## triclinic Tl2H2TeSe [P-1]
r2SCAN+D3(BJ) results
energy of formation: -0.10 eV per atom

## orthorhombic Al4As3Sb [Pmm2]
r2SCAN+rVV10 results
hole mass (harmonic mean over directions): 0.358 m_e

## trigonal CdHg2Se3 [P3m1]
PBEsol results
energy of formation: -0.33 eV per atom

## cubic VPt3 [Pm-3m], -3% uniaxial strain along [001]
MEAM (force field) results
energy relative to the unstrained cell: 8.093 meV/atom
uniaxial stress, positive in tension: -7.252 GPa

## rhombohedral CoNiGe4 [R-3m]
PBEsol results
bulk modulus: 131 GPa

## NaMg2AlS4 [I-42m], +2.4% biaxial strain in the (100) plane
r2SCAN results
static permittivity: 6.4

## monoclinic WMo2C3 [Cm]
PBEsol results
lowest optical phonon at the zone centre (negative if imaginary): 213.8 cm⁻¹
electron-phonon coupling constant λ: 0.172
electrons' mean free path at 300 K: 22.79 nm

## tetragonal NiCuSn4 [P4/mmm]
r2SCAN results
energy of formation: -0.01 eV per atom

## hexagonal Mg3PtSi3Ge2 [P-62m]
PET-OMAD-S (machine-learned potential) results
elastic constant C44: 15.94 GPa
Poisson's ratio (Hill average): 0.405
longitudinal speed of sound in a polycrystal: 4.355 km/s
transverse speed of sound in a polycrystal: 1.738 km/s
elastic Debye temperature: 228.2 K

## rhombohedral BTe [R-3m]
PET-OMat-S+D3(BJ) (machine-learned potential) results
volume: 20.3 Å³ per atom

## rhombohedral Co2PdSn4 [R-3m], +0.75% biaxial strain in the (0001) plane
r2SCAN results
lowest optical phonon at the zone centre (negative if imaginary): 89.81 cm⁻¹

## orthorhombic MnGa [Cmcm], +2.4% shear strain between [100] and [010]
r2SCAN+rVV10 results
net moment: 1.66 μB per atom

## tetragonal Ca2ZnWO6 [I4/m]
PBEsol results
remark: doubtful: two programs disagree under PBEsol
static permittivity: 74.1

## rhombohedral TaW4 [R-3m], -1% biaxial strain in the (11-20) plane
r2SCAN results
volume: 16.1 Å³ per atom

## hexagonal MnAu5 [P-62m], at 9 GPa
PBEsol results
remark: without LO-TO splitting
top optical phonon: 195 cm⁻¹

## tetragonal Sn4S5 [I4/m]
mBEEF results
energy of formation: -0.31 eV per atom

## tetragonal BaSiN2 [I-42d]
WC results
remark: without LO-TO splitting
top optical phonon: 947 cm⁻¹

## InAlGe2 [P4/mmm]
PET-OMAD-S (machine-learned potential) results
remark: doubtful: it relaxed to a cell whose proportions differ from the given one's by over 8%
volume: 19.7 Å³ per atom

## hexagonal AuGa [P6_3/mmc], on the lattice of AuSn
r2SCAN results
calculated band gap: 0.00 eV
measured: unstrained AuGa (B31, Pnma): band gap 0 eV (a metal, no gap)

## tetragonal BeZn2CdTe4 [P-42m]
HSE06 results
energy of formation: -0.54 eV per atom

## tetragonal Zn5STe4 [I-4]
r2SCAN results
volume: 26.5 Å³ per atom

## monoclinic Mg4ZnCdO6 [C2/m]
PBEsol+U results
remark: doubtful
hole mass (harmonic mean over directions): 1.135 m_e

## tetragonal Hg2Mg2Se3Te [P-4m2], +1.6% biaxial strain in the (100) plane
LDA results
energy relative to the unstrained cell: 3.233 meV/atom
mean in-plane stress, positive in tension: 1.155 GPa

## cubic Laves phase LaIr2, on the lattice of NdIr2
HSE06 results
calculated band gap: 0.00 eV
measured: unstrained LaIr2 (Fd-3m): band gap 0 eV (a metal, no gap)